At the rigid-ion Morse (force field) level, Al2ZrO5 in Cmcm shows a volume of 11.2 Å³/atom. At the hybrid DFT (HSE06) level, rhombohedral SnGeSeTe in R3m shows a calculated band gap of 0.38 eV. According to r2SCAN+rVV10, C10H7N3 in P-1 has a calculated band gap of 2.40 eV. According to rMS-RPBEl, tetragonal ZrPd<sub>5</sub>Ga in P4/mmm (remark: doubtful: it includes the strain energy of another functional's geometry) has a formation energy of -0.76 eV/atom. According to hybrid DFT (HSE06), Y4Pt3Ga in Pmm2 (+2% biaxial strain in the (001) plane) has a calculated band gap of 0.00 eV. According to DFT (r2SCAN), trigonal yttrium(III) sulfide in P-3m1 has a shear modulus (Hill average) of 16.64 GPa, a Young's modulus (Hill average) of 46.35 GPa, an elastic constant C11 of 102.0 GPa, an elastic constant C12 of 66.55 GPa and an elastic constant C13 of 59.02 GPa. According to DFT (PBEsol), trigonal RuGe<sub>4</sub> in P3<sub>1</sub>21 has a density of states within about 0.4 eV of the Fermi level of 0.422 states/eV per atom, a shear modulus (Hill average) of 40.53 GPa, a Young's modulus (Hill average) of 108.6 GPa, an elastic constant C11 of 146.9 GPa, an elastic constant C12 of 92.69 GPa and an elastic constant C13 of 84.63 GPa. According to DFT (LDA), tetragonal ScRuZn<sub>5</sub> in P4/mmm has a density of states within about 0.2 eV of the Fermi level of 0.605 states/eV per atom.